Simulation summary

Compound; Symmetry; System; Theory; Result
orthorhombic BiMg2O6P; Cmcm; (221) surface, O-terminated, with O beneath; r2SCAN meta-GGA; "filled surface-state level above E_v 0.63 eV; E_CBM − E_SS (lowest unoccupied surface state) 0.15 eV; scalar surface stress ½ Tr f (positive if tensile) 1.0 N/m"
rhombohedral B6P; R-3m; (0001) surface, terminated by 3 B, with P, 3 B and 3 B beneath; r2SCAN meta-GGA; "filled surface-state level above E_v 0.87 eV; E_CBM − E_SS (lowest unoccupied surface state) 0.13 eV; scalar surface stress ½ Tr f (positive if tensile) -3.3 N/m"
Mg3ZnO4; P-43m; (210) surface, ending in half a plane of Mg over 2 O; r2SCAN meta-GGA; "filled surface-state level above E_v 0.62 eV; E_CBM − E_SS (lowest unoccupied surface state) 0.12 eV; scalar surface stress ½ Tr f (positive if tensile) 1.0 N/m"
La3AgSiS7; P63; (10-10) surface, ending in S over S and La; r2SCAN meta-GGA; "filled surface-state level above E_v 0.28 eV; scalar surface stress ½ Tr f (positive if tensile) 0.4 N/m"
SrGa2O4; P21/c; (100) surface, ending in half a plane of O over half a plane of Sr, half a plane of O and O; r2SCAN meta-GGA; "filled surface-state level above E_v 1.13 eV; scalar surface stress ½ Tr f (positive if tensile) -0.4 N/m"
orthorhombic calcium titanium oxide (Ca4Ti3O10); Pbca; (010) surface, terminated by 3 O, with 2 Ca beneath; r2SCAN meta-GGA; "filled surface-state level above E_v 0.21 eV; scalar surface stress ½ Tr f (positive if tensile) 0.5 N/m"
orthorhombic rubidium cadmium zirconium fluoride (RbCdZrF7); Cmcm; (110) surface, terminated by half a layer of Rb, with F beneath; r2SCAN meta-GGA; "filled surface-state level above E_v 0.66 eV; scalar surface stress ½ Tr f (positive if tensile) 0.1 N/m"
rhombohedral scandium gallium oxide (Sc3GaO6); R-3; (14-50) surface, O-terminated, with Sc3O5 beneath; r2SCAN meta-GGA; "filled surface-state level above E_v 0.93 eV; E_CBM − E_SS (lowest unoccupied surface state) 0.89 eV; scalar surface stress ½ Tr f (positive if tensile) 0.1 N/m"